A neutral Ni vacancy (4-fold site) in PtNi5Se8 (space group I-4m2) (28-atom cell) was studied in r2SCAN, where its mean outward displacement of first-shell atoms from the defect site equals 0.092 angstrom and its largest host-atom relaxation distance equals 0.093 angstrom. Within PET-OMat-S (machine-learned potential), Ti4MnAu3 (space group P4/mmm) is found to have a Voigt–Reuss–Hill shear modulus of 43.49 GPa, a Hill Young's modulus EH of 118.3 GPa, an elastic stiffness constant C11 of 195.4 GPa, an elastic stiffness constant C12 of 91.28 GPa, an elastic stiffness constant C13 of 127.7 GPa and an elastic stiffness constant C33 of 185.7 GPa. Within r2SCAN, In3Sn (space group P4/mmm) is found to have an electronic density of states near the Fermi level (within about 0.4 eV) of 0.467 states/eV per atom. Ba2Mg6Si2Ge (space group Amm2) was studied in r2SCAN, where its reflectivity R(λ = 589 nm) equals 49.40 %, its refractive index n (λ = 589 nm) equals 4.235, its optical constant k at λ = 589 nm equals 2.464, its refractive index n (λ = 193 nm) equals 0.623 and its optical constant k at λ = 193 nm equals 1.688.